DFT results

We ran r2SCAN molecular dynamics on the recoil ejection of AlF from the surface of surface obtained by adding 1.1 F atoms per nm² to bare Al(110) (AlF group with 7 Al–Al bonds to the solid and its Al at 1.68 Å below the outermost atom, launched as a whole with 2.492 eV along the outward normal, 0.90 nm² surface cell, T = 0 K, single trajectory) and found that its potential energy change at 16.52 fs is 0.35 eV, its potential energy change at 35.39 fs is 0.95 eV, its potential energy change at 58.28 fs is 1.50 eV, its potential energy change at 84.43 fs is 1.84 eV and its potential energy change at 120.39 fs is 2.12 eV.
When a near-interface V_O–N complex for a-Al2O3 on ZnO(11-20) (at a depth of 0.5 Å in the ZnO from interface 1) is calculated with HISS (remark: one site in one model; the defect moves or rebonds away from this site; an unsure charge correction; its depth differs with its charge; not checked against measurements), the binding energy relative to an isolated N atom (positive if bound) with the Fermi level at the valence band maximum of ZnO is 6.20 eV.
When an interstitial beryllium atom in Si (charge +1, spin 1/2, about D3d symmetry, nucleus: Be with 6 Si at 2.29 to 2.30 Å, part of the defect and with the most spin) is calculated with PBEsol on HSE06 geometries, the isotropic part of the beryllium-9 hyperfine coupling tensor is -8.64 MHz, the axial component b of the beryllium-9 hyperfine tensor (A∥ = A_iso + 2b) is -2.96 MHz, the ⁹Be quadrupole coupling constant is 0.49 MHz and the net spin within the atom's Voronoi cell is 0.269 electrons.
We ran PBEsol on rescaled r2SCAN geometries (VASP) on Sc on Ag's site at the coherent twin boundary on (111) in Ag in Fm-3m (remark: not checked against measurements) and found that its E_seg at the site nearest the fault plane, negative for binding is 0.008 eV and its ΔE_seg (most favorable site near the fault, negative = segregation favored) is -0.004 eV.
When an O atom (bonded to 3 Ga; 2.85 Å from the defect) at an O vacancy (charge +2; the missing O was bonded to 3 Ga; nearest metals Ga at 2.2 Å, Ga at 2.3 Å, Ga at 2.4 Å, Ga at 2.9 Å and Ga at 3.3 Å) in amorphous Ga-Zn oxide (Ga:Zn = 5:1) is calculated with LAK on r2SCAN geometries (remark: such values missed their lab check; a learned potential made the glass), the ¹⁷O NMR quadrupolar coupling parameter C_Q is 6.18 MHz.
When an O atom (bonded to 3 Ga; 2.05 Å from the defect) at an O vacancy with one H 2.8 Å away (charge -1; as H on metal; the missing O was bonded to 3 Ga; the metals nearest to the vacant site are Ga at 1.5 Å, Ga at 1.6 Å, Ga at 2.5 Å, Zn at 3.3 Å and Zn at 3.7 Å) in a-GaZnO (Ga:Zn = 1:2) is calculated with HSE06 on r2SCAN geometries (remark: such values missed their lab check; a learned potential made the glass; metals trap two of the electrons, and in HSE06 such forms are almost never as stable as charge +1), the ¹⁷O NMR quadrupolar coupling parameter C_Q is 5.88 MHz.
When an interstitial hydrogen atom in fluorite CaF2 (total magnetic moment 1 μB for q = 0 and 0 μB for q = -1) is calculated with hybrid DFT (HSE06) (remark: one charge is never the lowest (negative U)), the acceptor ionization energy (0/-) is 5.69 eV and the (0/-) CTL below the CBM is 3.75 eV.
We ran r2SCAN molecular dynamics on one impact of a neutral 5 eV F atom on bare Cu(111) (incident along the normal, on a line that passes 0.71 Å from Cu at the top and 1.90 Å from Cu at the top, slab at 0 K) (remark: the total energy wasn't well conserved; one trajectory, not a mean) and found that its maximum recoil energy of any Cu target atom is 3.69 eV.
We ran ωB97M-V//ωB97X-D3(BJ) on the gas-phase formation of Hf(CH3CH2O)I3 and HI from HfI4 and CH3CH2OH by protonolysis (remark: this method missed its lab check on activation energies) and found that its activation enthalpy ΔH‡ at 298 K for the singlet pathway from isolated reactants is -5.4 kJ/mol.
We ran DD-r2SCAN on an iron atom occupying an aluminum lattice site in rhombohedral AlLaO3 (lowest-energy configuration for each charge state) (remark: the spin is unsure; not checked against measurements) and found that its (+/0) CTL above the VBM is 1.11 eV.
We ran LAK with a full core hole on r2SCAN geometries on an O atom (neighbours Ga at 1.91 Å (which has 4 O), Ga at 2.07 Å (5 O), In at 2.23 Å (5 O), In at 2.24 Å (7 O)) in a-InGaO (In:Ga = 3:1) (defect-free, melt-quenched sample 5, broadened by 1 eV, energy scale aligned to the experimental peak of ZnO) (remark: such values missed their lab check; a learned potential made the glass) and found that its leading-edge position of the O K-edge XAS at σ_abs = 0.25 Mb is 532.26 eV, its center of gravity of the O K-edge absorption from 528 to 548 eV is 538.51 eV, its O K-edge XANES peak energy (peak 1 of 3) is 533.9 eV, its O K-edge NEXAFS peak energy (2nd peak out of 3) is 536.8 eV and its O K-edge XAS peak energy E_peak (3rd of 3) is 540.6 eV.
When Al(hfac)(CH3) adsorbed on Al/Cu-terminated θ-CuAl2(101) (hfac: hexafluoroacetylacetonate) is calculated with rev-vdW-DF2 (remark: this method missed its lab check), the formation energy relative to Al(s), CH4(g), H2O(g), HF(g) and H2(g) is 6.79 eV.
We ran r2SCAN on r2SCAN+rVV10 geometries on an Al atom (in C4H10Al; bonded to 2 C, and to 2 O of the surface) of the adsorbed product of the step O-H* + AlEt3 → O-AlEt2* + C2H6 on OH-terminated m-ZrO2(001) (7.5 bridging OH nm⁻²) (surface coverage 0.93 nm⁻²) (remark: the product may have lower forms) and found that its Q_Bader of Al (ground state) is 2.35 e, its Bader charge on Al in the core-hole state, including the charge of the hole is 2.54 e and its change in adsorbate Bader electron population from the ground state to the core-hole state (overestimates electron transfer) is 0.26.
When a hafnium atom occupying an aluminum lattice site neighboring the oxygen self-interstitial in corundum (Al2O3) (charge -1, C1 symmetry, atom: the defect's O, with 3 Al, 1 Hf and 3 O as neighbours) is calculated with DFT (r2SCAN), the ωE (stiffest axis, all other atoms clamped) is 828 cm⁻¹, the single-atom vibrational frequency along the axis of intermediate stiffness with all other atoms frozen is 583 cm⁻¹ and the lowest vibrational wavenumber from the single-atom partial Hessian (all other atoms frozen) is 531 cm⁻¹.
We ran HSE06 on r2SCAN geometries on an O atom (bonded to 2 In and 2 Ga; to 1 In and 2 Ga without the defect; 3.52 Å from the defect) at an O vacancy (charge 0; the missing O was bonded to 4 In; nearest metals In at 2.0 Å, In at 2.1 Å, In at 2.5 Å, In at 2.7 Å and Ga at 3.4 Å) in amorphous 4:1:1 indium-gallium-zinc oxide (remark: such values missed their lab check; a learned potential made the glass) and found that its ¹⁷O NMR quadrupolar coupling parameter C_Q is 4.68 MHz.
We ran r2SCAN+rVV10//rev-vdW-DF2 on the decomposition of adsorbed SiH3Cl to adsorbed SiH3 and adsorbed Cl on silicon-terminated Mo3Si(110) with 8.9 preadsorbed silicon atoms per square nanometer (slab area 1.35 × 10⁻¹⁴ cm² per cell) (remark: the same calculation in rev-vdW-DF2 missed its lab check on clean surfaces' barriers) and found that its energy barrier for the surface reaction from the adsorbed initial state is 0.45 eV, its ETS − E(separately adsorbed products) is 1.53 eV and its ETS relative to the gas-phase reactant is 0.06 eV.
We ran r2SCAN on HSE06 geometries on a cobalt atom occupying a titanium lattice site in tetragonal O3SrTi (+1 charge state, S = 1, near-C1 symmetry) (remark: a lower, rearranged state exists; some of the distortion may be the host's own) and found that its summed spin population Σρ(Co) is 1.40 electrons, its summed spin population Σρ(O) is 0.61 electrons, its summed spin population Σρ(Sr) is 0.01 electrons and its summed spin population Σρ(Ti) is -0.02 electrons.
When a scandium atom occupying a tungsten lattice site in O3W in P21/c is calculated with DFT (r2SCAN) (remark: this charge state isn't settled), the m_loc(Sc), q = +2, PAW-sphere projection is 0.00 Bohr magnetons and the m_loc(Sc), q = 0, PAW-sphere projection is -0.02 Bohr magnetons.
When vacancy-mediated rhodium diffusion in CW in P-6m2 (substitutional on the C site, paired with V_C) is calculated with optB86b-vdW on r2SCAN geometries (remark: the same calculation in r2SCAN missed its lab check; an upper bound), the activation energy of diffusion at a fixed vacancy concentration is 2.51 eV.
When the reaction AlH3(N(CH3)3)* → AlH3* + N(CH3)3* on Al-terminated γ-TiAl(110) precovered with 8.8 Cl per nm² (slab area 1.37 × 10⁻¹⁴ cm² per cell) is calculated with harmonic transition-state theory on RPBE//rev-vdW-DF2 (remark: the surface itself rearranges; the layer rearranges into a lower form than its reference; an adsorbed state may be short-lived; it may split as it lands; the layer has a lower arrangement that the search missed; counts from the reactant's rearranged layer; the search may have missed a lower arrangement of the layer; may include a further rebuilding of the surface; the layer is metastable; only an estimate, as no saddle converged; may be too fast, as any rise to the separated fragments isn't counted), the log10 of the forward rate coefficient in s⁻¹ at 200 °C is 4.0, the log10 of the forward rate coefficient in s⁻¹ at 300 °C is 5.7 and the log10 of the forward rate coefficient in s⁻¹ at 400 °C is 6.9.
We ran DFT (r2SCAN) on a Ga atom (with a share of the trapped electrons; neighbours O at 1.89, 1.93 and 1.96 Å; nearest metal In at 2.77 Å; 1.69 Å from the defect) at an O vacancy with one H 3.2 Å away (charge -1; as H on metal; the missing O was bonded to 3 In and 1 Ga; the metals nearest to the vacant site are Ga at 1.7 Å, In at 1.8 Å, In at 2.5 Å, Ga at 3.6 Å and Ga at 3.7 Å) in a-InGaO (In:Ga = 1:1) (remark: such values missed their lab check; a learned potential made the glass; metals trap two of the electrons, and in HSE06 such forms are almost never as stable as charge +1) and found that its quadrupole interaction constant C_Q of the ⁷¹Ga nucleus is -26.5 MHz and its ηQ is 0.12.
When a C atom (bonded to 3 H and N) of intact adsorbed HNEtMe on (-111)-oriented monoclinic HfO2 after surface hydroxylation (2.3 × 10¹⁴ terminal and 2.3 × 10¹⁴ bridging OH groups/cm²) (surface coverage 0.76 nm⁻²) is calculated with r2SCAN on r2SCAN+rVV10 geometries, the Q_Bader of C (ground state) is 0.34 e, the Bader charge on C in the core-hole state, including the charge of the hole is -0.76 e and the change in adsorbate Bader electron population from the ground state to the core-hole state (overestimates electron transfer) is 0.12.
We ran r2SCAN+rVV10 on polar orthorhombic (Pca21) Hf0.5Zr0.5O2 with Ba on 6.25% of the cation sites and compensating vacancies on 3.12% of the O sites (film orientation (001), biaxial strain 0%, alloy model: one Hf15Zr15Ba2O62 SQS, domain state: single, tensor axes: 1 = long axis, 3 = P direction from the fluorite reference) and found that its electronic (clamped-ion) part of the piezoelectric coefficient e33 is 0.55 C/m², its ion-relaxation contribution to e33 is -2.12 C/m² and its C33 (clamped-ion) is 406 GPa.
We ran r2SCAN+rVV10//rev-vdW-DF2 on TaCl* → Ta* + Cl* on Al-terminated Al3Ta(110) with 8.6 C/nm² precoverage (slab area 1.4 × 10⁻¹⁴ cm² per cell) (remark: the same calculation in rev-vdW-DF2 missed its lab check on clean surfaces' barriers; the layer has a lower arrangement that the search missed; the saddle has no imaginary mode on a rigid slab; the surface itself rearranges; may include a further rebuilding of the surface) and found that its change in transition-state energy from the clean surface, with both energies relative to the gas is -3.09 eV.